First-principles data

With HSE06, we obtain for SrCa3Si2 (I-42d) a calculated band gap of 0.93 eV.
With r2SCAN+U+rVV10, we obtain for RbMn2O3(OH) (P-1, No. 2) an energy of formation of -1.75 eV/atom.
With r2SCAN, we obtain for CsKBi4 (P63mc) an energy of formation of -0.33 eV/atom.
Calculations on Ra2BaAsAt3 (Pmmm) with r2SCAN yield a density of 5.88 g/cm³.